| formula | symmetry | case | theory | long-wavelength refractive index (IPA) | long-wavelength birefringence in the independent-particle approximation |
|---|---|---|---|---|---|
| double perovskite PtZnLa2O6 | - | gap: HSE06, wavelength: 589, thickness: 500 | r²SCAN with independent particles and HSE06's gap, at long wavelengths | 2.29 | 0.025 |
| InAgP2Se6 | P-31c | gap: G0W0, wavelength: 475, thickness: 500 | r²SCAN+rVV10 with independent particles and G0W0's gap, at long wavelengths | 2.80 | 0.350 |
| ZrI2Cl | Pmmn | gap: HSE06, wavelength: 589, thickness: 500 | r²SCAN+rVV10 with independent particles and HSE06's gap, at long wavelengths | 2.77 | 1.556 |
| beta-cadmium(II) oxalate | - | gap: HSE06, wavelength: 589, thickness: 500 | r²SCAN with independent particles and HSE06's gap, at long wavelengths | 1.72 | 0.296 |
| CsTaCl6 (cesium hexachlorotantalate(V)) | C2/c | gap: HSE06, wavelength: 589, thickness: 500 | r²SCAN with independent particles and HSE06's gap, at long wavelengths | 1.92 | 0.011 |
| SnK2Ge2O7 | C2/c | gap: HSE06, wavelength: 589, thickness: 500 | r²SCAN with independent particles and HSE06's gap, at long wavelengths | 1.74 | 0.029 |
| ordered Cs0.5RbNa1.5P | P3m1 | gap: HSE06, wavelength: 589, thickness: 500 | r²SCAN with independent particles and HSE06's gap, at long wavelengths | 2.59 | 0.035 |